In the lab, TiF3 (R-3c) shows a formation enthalpy of -3.7195 eV/atom (298.15 K). We ran r²SCAN+U on monoclinic titanium trifluoride (TiF3) (space group C2/c) and found that its formation enthalpy is -3.68 eV per atom. When Fe2Co2Al (space group R-3m) is calculated with r2SCAN, the modulus of rigidity (G) is 106 GPa and the Young's modulus of elasticity is 266 GPa. When trigonal PmMn2O6 (space group P-31m) is calculated with r2SCAN, the volume per atom is 11.7 Å³/atom. When tetragonal LiLa3Te4 (space group I4/mmm) is calculated with r²SCAN+rVV10, the magnetic moment is 0.00 μB/atom. We ran r2SCAN on the (210) surface of CoB (space group Pnma) and found that its r2SCAN-calculated energy of nondissociative adsorption of NH3 is -1.13 eV. We ran QSGW with the vertex on tetragonal Zn3BeS4 (space group I-42m) and found that its QP energy gap at the vertex-corrected QSGW level is 4.59 eV and its smallest direct gap in vertex-corrected quasiparticle self-consistent GW is 4.59 eV. When YOs2SiC (space group Cmcm) is calculated with r²SCAN+rVV10, the modulus of rigidity (G) is 95 GPa and the Young's modulus of elasticity is 249 GPa. When cubic Fe2Zn11 (space group I-43m) is calculated with r2SCAN, the volume per atom is 13.6 Å³/atom. When the (211) facet of cubic TiNiZn2 (space group F-43m) (no spin) is calculated with r2SCAN, the E_surf is 1.94 J/m². When the (111) facet of tetragonal Zr3Si2 (space group P4/mbm) is calculated with r2SCAN, the workfunction is 4.05 eV. We ran r2SCAN on Sc2TiN3 (space group I4/mmm) and found that its elongation of the equilibrium crystal shape is 1, its flatness of the Wulff construction is 1.023, its relative area of the most exposed facet family in the Wulff construction is 66 %, its weighted surface energy of the Wulff shape is 1.31 J/m², its formation energy of a 5 nm nanoparticle is -1.953 eV per atom and its ECS sphericity is 0.81. We ran r²SCAN+rVV10 on Ca2LaZn (space group I4/mmm) and found that its bulk modulus B0 is 28 GPa. When the (31-2) facet of monoclinic Cu8Ge3 (space group C2/m) is calculated with r2SCAN, the workfunction is 4.77 eV. We ran r2SCAN on monoclinic BiInS (space group C2/m) and found that its absolute CBM offset between spin channels is 0.00 eV, its energy separation to the next conduction band at the CBM is 0.98 eV, its minimum energy spacing between the highest and second-highest valence bands near the band edge is 0.06 eV, its effective hole mass mh* along the direction of smallest mass is 0.13 m0, its effective hole mass mh* along the direction of largest mass is 7.43 m0 and its magnitude of the exchange splitting of the valence band edge is 0.00 eV. When the (510) surface of La5Zn2O2 (space group Ima2) is calculated with r²SCAN+rVV10, the E_surf is 0.95 J/m². We ran the study of a defect in DD-RSH-CAM (with r²SCAN's lattice and size correction) on As_i in cubic ordered GaAs0.875P0.125 (space group F-43m) and found that its DD-RSH-CAM donor transition level below the conduction band minimum is 1.09 eV, its EA − E_VBM of the defect (DD-RSH-CAM) is 1.09 eV and its distance of the deepest charge transition level from the closer band edge, calculated with DD-RSH-CAM is 0.54 eV.